ruthenium iron nickel silicide Ru$_2$FeNiSi$_8$ [R3m]
functional: SevenNet-l3i5 (machine-learned potential)
C$_{44}$: 51.94 GPa
isotropic Poisson ratio (VRH): 0.433
longitudinal wave speed c$_L$ in a polycrystal: 5.727 km s⁻¹
polycrystalline shear wave velocity: 1.974 km s⁻¹
θ$_D$ from the mean sound velocity: 277.8 K